DFT results

TiAl2 in Cmcm
functional: LDA
density of states N(E) averaged over approximately E_F ± 0.2 eV: 0.718 states/eV per atom

Cu in Fm-3m, (110) surface, 7.5 Å film
functional: GGA-PBEsol
density of states N(E) averaged over approximately E_F ± 0.2 eV: 0.322 states/eV per atom

orthorhombic PdSi (010), 3.5 Å thick film
functional: rev-vdW-DF2
density of states N(E) averaged over approximately E_F ± 0.2 eV: 0.501 states/eV per atom

AlNbTe4 in P2/m, two-dimensional crystal, 2-layer-thick film
functional: LDA
remark: doubtful
density of states N(E) averaged over approximately E_F ± 0.2 eV: 0.356 states/eV per atom

VS2 in R-3m, two-dimensional crystal, 2-layer-thick film
functional: LDA
density of states N(E) averaged over approximately E_F ± 0.2 eV: 0.729 states/eV per atom

AuCuSn2 (10-10) in P-3m1, 7.3 Å thick film
functional: GGA-PBEsol
remark: doubtful
density of states N(E) averaged over approximately E_F ± 0.2 eV: 0.549 states/eV per atom

Ti (110) in Fm-3m, 10.0 Å thick film
functional: SCAN
density of states N(E) averaged over approximately E_F ± 0.2 eV: 1.372 states/eV per atom

GeIn2Te4 in R3m
functional: r2SCAN+rVV10
density of states N(E) averaged over approximately E_F ± 0.2 eV: 0.214 states/eV per atom